First-principles data

monoclinic HfO2 in P2_1/c, Si substituting for Hf complexed with Nb substituting for Hf, charge 0, spin 1/2, about C1 symmetry, nucleus: O with 3 Hf at 2.11 to 2.24 Å and 1 Nb at 2.21 Å, 2.21 Å from the atom with the most spin
functional: DD-PBE0 on HSE06 geometries
isotropic ¹⁷O hyperfine coupling a: 0.43 MHz
axial ¹⁷O hyperfine coupling b (A∥ = a + 2b): -3.97 MHz
quadrupole coupling eQVzz/h of ¹⁷O: -1.07 MHz
net spin on the atom (in its Voronoi cell): 0.032 electrons

ordered Hf0.5Zr0.5O2 in Pc, Co substituting for Hf, polar orthorhombic phase, Hf and Zr in alternate (001) planes, charge 0, spin 5/2, about C1 symmetry, nucleus: O with 1 Co at 1.96 Å and 2 Zr at 2.05 to 2.17 Å, 1.96 Å from the atom with the most spin
functional: DD-PBE0 on HSE06 geometries
remark: a lower, rearranged state exists
isotropic ¹⁷O hyperfine coupling a: -13.4 MHz
axial ¹⁷O hyperfine coupling b (A∥ = a + 2b): -4.20 MHz
quadrupole coupling eQVzz/h of ¹⁷O: -2.92 MHz
net spin on the atom (in its Voronoi cell): 0.201 electrons

β-Ga2O3 in C2/m, In substituting for Ga complexed with Ca substituting for Ga, charge 0, spin 1/2, on the Ga site with 6 O at a mean 2.00 Å and the Ga site with 6 O at a mean 2.00 Å, about C1 symmetry, nucleus: O with 3 Ga at 1.84 to 1.97 Å, 2.79 Å from the atom with the most spin
functional: PBEsol on HSE06 geometries
isotropic ¹⁷O hyperfine coupling a: -10.9 MHz
axial ¹⁷O hyperfine coupling b (A∥ = a + 2b): -16.8 MHz
quadrupole coupling eQVzz/h of ¹⁷O: 3.35 MHz
net spin on the atom (in its Voronoi cell): 0.107 electrons

α-Al2O3 in R-3c, La on Al's site next to Y on Al's site, charge +2, spin 1, about C1 symmetry, nucleus: O with 4 Al at 1.86 to 1.99 Å, 2.55 Å from the atom with the most spin
functional: DD-PBE0 on HSE06 geometries
isotropic ¹⁷O hyperfine coupling a: -2.66 MHz
axial ¹⁷O hyperfine coupling b (A∥ = a + 2b): -2.82 MHz
quadrupole coupling eQVzz/h of ¹⁷O: 2.11 MHz
net spin on the atom (in its Voronoi cell): 0.029 electrons